Calculated properties

rhombohedral PtCoOSe in R3m, rhombohedral, under biaxial strain of -1.2% in the (10-10) plane by PET-OMAD-S (machine-learned potential) => energy relative to the unstrained cell 3.985 meV/atom, mean in-plane stress, positive in tension -4.139 GPa
ScZrCo2In in Cmmm, at 2.5 GPa by PET-OMat-S (machine-learned potential) => volume 16.7 Å³/atom
cubic tantalum carbide (TaC) in F-43m, cubic by PBEsol => density 11.66 g/cm³, mean distance to the nearest neighbour 2.074 Å, lattice constant a 4.790 Å, shortest distance from Ta to another atom 2.074 Å; vs experimental value: TaC (face-centred cubic, Fm-3m): density 14.3 g/cm³
orthorhombic MgZnGeO₄ in Imma, orthorhombic by PBE => calculated smallest direct gap 1.976 eV
monoclinic KSbSe₂ in P2/c, monoclinic, under biaxial strain of -3% in the (100) plane by HSE06@PBE => calculated smallest direct gap 1.745 eV
Sr2TiSnO6 in I4/m, -1.5% biaxial strain in the (100) plane by optB88-vdW (remark: doubtful) => hole mass (harmonic mean over directions) 1.767 m_e
orthorhombic intermetallic LuVIn in Fmm2, orthorhombic by LDA => density of states within about 0.4 eV of the Fermi level 0.886 states/eV per atom, largest spin moment on one atom 1.723 μB
MgSO4 in Cmcm, -2.25% uniaxial strain along [010], other dimensions held by PBEsol => hole mass (harmonic mean over directions) 2.018 m_e, energy relative to the unstrained cell 2.882 meV/atom, uniaxial stress, positive in tension -3.073 GPa